First-principles data

Calculations on Sc2ZrNbN4 (P2/m) with r2SCAN meta-GGA yield a single-crystal elastic constant C46 of 27.0 GPa. Calculations on Pt<sub>5</sub>Zn<sub>2</sub>Sn (Pbam) with r2SCAN meta-GGA yield a real part of the relative permittivity at 633 nm of -16 and an imaginary relative permittivity (2nk) at 633 nm of 32. With r2SCAN meta-GGA, we obtain for CuZnPtO<sub>4</sub> (Imma) a single-crystal elastic constant C11 of 247 GPa, a single-crystal elastic constant C12 of 114 GPa, a single-crystal elastic constant C13 of 133 GPa, a single-crystal elastic constant C22 of 321 GPa, a single-crystal elastic constant C23 of 134 GPa and a single-crystal elastic constant C33 of 213 GPa. With r2SCAN+rVV10, we obtain for PdP<sub>2</sub>S<sub>6</sub> (C2) a valence band DOS mass of 2.9 m_e, a valence band effective density of states N<sub>v</sub> at room temperature of 1.3e+20 per cm³ and a splitting of the top two valence bands of 0.01 eV. Calculations on MgCo<sub>2</sub>Ga (P4/mmm) with r2SCAN meta-GGA yield a per-atom electron population of the occupied Co(3d) states of 8.0, a cobalt 3d band centre (filled states only, Fermi level at zero) of -1.70 eV, a per-atom electron population of the occupied Ga(4s) states of 1.2, a gallium 4s band centre (filled states only, Fermi level at zero) of -7.11 eV, a per-atom electron population of the occupied Ga(4p) states of 2.7 and a gallium 4p band centre (filled states only, Fermi level at zero) of -3.74 eV. Calculations on PaBrCl3 (C2/m) with HSE06 hybrid DFT yield a theoretical E<sub>g</sub>^dir of 3.06 eV. Calculations on Fe<sub>2</sub>MoSi (P4/mmm) with r2SCAN meta-GGA yield a magnetic moment per atom of 0.0 μB/atom. Calculations on SrLaPd<sub>2</sub>P<sub>2</sub> (P-3m1) with r2SCAN meta-GGA yield an electric field gradient V<sub>zz</sub> at Sr of -3.40 ×10²¹ V/m², a quadrupole asymmetry parameter for strontium of 0.00, a magnitude of C<sub>Q</sub>(Sr) of 25.1 MHz, a highest NQR transition frequency for Sr of 4.18 MHz, an electric field gradient V<sub>zz</sub> at La of -2.37 ×10²¹ V/m² and a quadrupole asymmetry parameter for lanthanum of 0.00. Calculations on V<sub>2</sub>FePt<sub>3</sub> (Cmmm) with r2SCAN meta-GGA yield a D(E<sub>F</sub>) with spin-orbit interaction of 0.62 per eV per atom and an E<sub>coh</sub> (SOC) of 5.44 eV atom⁻¹. With r2SCAN meta-GGA, we obtain for ordered LaGe<sub>0.75</sub>Si<sub>0.25</sub> (Pmm2) an average volume per atom of 27 Å³/atom. With r2SCAN meta-GGA, we obtain for Ca2LaCo4Ga2 (C2/m) an average Bader volume of Ca of 14.6 Å3, an average Bader volume of La of 24.9 Å3, an average Bader volume of Co of 19.1 Å3 and an average Bader volume of Ga of 21.7 Å3. With r2SCAN meta-GGA, we obtain for lithium hydrogen sulfide (Pmc2<sub>1</sub>) a per-atom electron population of the occupied H(1s) states of 0.5, a band center ε_1s − E<sub>VBM</sub> of occupied H states of -4.29 eV, a per-atom electron population of the occupied S(3p) states of 5.0 and a band center ε_3p − E<sub>VBM</sub> of occupied S states of -1.77 eV. With HSE06 hybrid DFT, we obtain for CdIn<sub>4</sub>P<sub>4</sub>Se (R3m) a theoretical E<sub>g</sub>^dir of 1.25 eV and a theoretical band gap in the presence of spin-orbit coupling of 1.21 eV. With r2SCAN meta-GGA, we obtain for In<sub>6</sub>AsO<sub>12</sub> (R-3) a per-atom electron population of the occupied As(4p) states of 1.2, an arsenic 4p band centre (filled states only, Fermi level at zero) of -4.97 eV, a per-atom electron population of the occupied O(2p) states of 4.9 and an oxygen 2p band centre (filled states only, Fermi level at zero) of -2.13 eV. Calculations on AgPuH<sub>2</sub>Cl<sub>8</sub> (P-1) with r2SCAN+rVV10 yield a local magnetic moment on Ag of -0.34 μ_B and a local magnetic moment on Pu of 3.81 μ_B. With r2SCAN+rVV10, we obtain for ordered Rb<sub>0.75</sub>Li<sub>0.25</sub>TlBr<sub>2</sub> (C2/m) a formation energy from the elements of -1.4 eV atom⁻¹. With r2SCAN+rVV10, we obtain for Cs<sub>3</sub>YBi<sub>2</sub> (Ibam) an electric field gradient V<sub>zz</sub> at Y of -4.28 ×10²¹ V/m², a quadrupole asymmetry parameter for yttrium of 0.20, an electric field gradient V<sub>zz</sub> at Bi of 16.0 ×10²¹ V/m², a quadrupole asymmetry parameter for bismuth of 0.29, a magnitude of C<sub>Q</sub>(Bi) of 163 MHz and a highest NQR transition frequency for Bi of 27.0 MHz. Calculations on Ag2ZnGeTe4 (I-42m) with r2SCAN+rVV10 yield a plasma energy of 0.36 eV, an rms Fermi velocity ⟨v_F²⟩^(1/2) of 2.46 ×10⁵ m/s, a minimum unscreened plasma frequency of 0.35 eV, a maximum plasma energy ħω_p of 0.37 eV and a ρλ along the most favorable axis of 971 ×10⁻¹⁶ Ω m². With r2SCAN+rVV10, we obtain for AuInS<sub>2</sub> (Pnma) an average Bader volume of Au of 28.2 Å3, an average Bader volume of In of 17.4 Å3 and an average Bader volume of S of 25.7 Å3. Calculations on Y<sub>3</sub>Te<sub>2</sub>S<sub>2</sub> (C2/m) with r2SCAN+rVV10 yield a single-crystal elastic constant C11 of 101 GPa, a single-crystal elastic constant C12 of 38.8 GPa, a single-crystal elastic constant C13 of 38.9 GPa, a single-crystal elastic constant C22 of 116 GPa, a single-crystal elastic constant C23 of 15.3 GPa and a single-crystal elastic constant C33 of 112 GPa. With r2SCAN+rVV10, we obtain for C2H7N4SBr (P-1) a splitting of the top two valence bands of 0.08 eV. Calculations on rhombohedral Gd<sub>2</sub>Co<sub>17</sub> with r2SCAN meta-GGA yield an ε<sub>2</sub>^inter(3 eV) of 18 and an ε<sub>2</sub>^inter(5 eV) of 5.8. With r2SCAN meta-GGA, we obtain for Mg<sub>2</sub>AgAu<sub>4</sub>In (R-3m) an absorptive part ε<sub>2</sub> of the interband dielectric function averaged from 800 to 2500 nm of 38. With r2SCAN meta-GGA, we obtain for Sc2TiAlO (P4/mmm) an average volume per atom of 16 Å³/atom. With r2SCAN meta-GGA, we obtain for benavidesite (Pb<sub>4</sub>MnSb<sub>6</sub>S<sub>14</sub>) a theoretical bandgap of 1.1 eV. Calculations on ordered Hf<sub>2</sub>CuAs<sub>0.5</sub>P<sub>0.5</sub> (Pm) with r2SCAN meta-GGA yield an absorptive part ε<sub>2</sub> of the interband dielectric function averaged from 800 to 2500 nm of 22. Calculations on ZrPt<sub>2</sub>Si<sub>2</sub> (P4/nmm) with r2SCAN meta-GGA yield a bulk modulus B<sub>0</sub> of 191 GPa. Calculations on C<sub>15</sub>H<sub>19</sub>IN<sub>2</sub>O<sub>4</sub>S<sub>2</sub> (P1) with r2SCAN+rVV10 yield an E<sub>hull</sub> of 216 meV atom⁻¹, a cohesive energy per atom of 4.61 eV atom⁻¹, a density ρ of 1.81 g/cc and a ΔH<sub>f</sub> (incl. SOC) of -0.225 eV atom⁻¹. With r2SCAN meta-GGA, we obtain for CuZn<sub>11</sub>Ga<sub>17</sub> (Cm) a formation energy from the elements of 0.1 eV atom⁻¹. With r2SCAN+U+rVV10, we obtain for RbMnPuBr<sub>6</sub> (P-31c) a d<sub>NN</sub>(Mn–Br) of 2.70 Å, a d<sub>NN</sub>(Pu–Br) of 2.87 Å and a d<sub>NN</sub>(Rb–Br) of 3.36 Å. Calculations on Ba2InUO6 (I4/m) with r2SCAN+U yield an in-plane (ab) electron effective mass of 1.5 m_e and a m<sub>e</sub>* along c of 20 m_e. Calculations on Mn2Co3Ge (P-3m1) with r2SCAN meta-GGA (remark: metallic, and in good metals electrons carry most of the heat) yield a PBEsol Wiedemann-Franz electronic thermal conductivity κ<sub>el</sub> at room temperature of 24 W/(m K), a B/G of 1.80, a longitudinal sound velocity of 6.47 km/s, a shear sound velocity of 3.65 km/s, an average sound velocity of 4.06 km/s, a Debye temperature θ<sub>D</sub> of 536 K and an amorphous limit of the lattice thermal conductivity of 1.5 W/(m K).